ScSbSe2Te, neutral Te vacancy (next to 3 Sb) in a sheet, 30-atom cell, from the pure elements by HSE (remark: doubtful: it includes the strain energy of another functional's geometry) -> defect formation enthalpy ΔHf 1.73 eV